Computed values

magnesia (#225), fluorine-aluminum pair (F_O–Al_Mg); DFT-HSE06; transition level above valence band (+2/0): 5.91 eV; transition level below conduction band (+2/0): 0.63 eV